{"formula": "Zr6RuIn", "sg": "R-3", "case": "(10-10) facet, thickness t = 11.7 Å", "xc": "optB88-vdW", "E_vac − E_F [eV]": 3.81}
{"formula": "La4YSe5", "sg": "I4/mmm", "case": "(110) surface, 11.9 Å film", "xc": "HSE06", "E_vac − E_F [eV]": 2.46}
{"formula": "AuCoS2", "sg": "P2/c", "case": "(010) facet, thickness t = 16.6 Å", "xc": "PBEsol", "E_vac − E_F [eV]": 5.07}
{"formula": "Y5AgIn4", "sg": "P4/mmm", "case": "(110) facet, thickness t = 10.0 Å", "xc": "PBEsol", "E_vac − E_F [eV]": 3.50}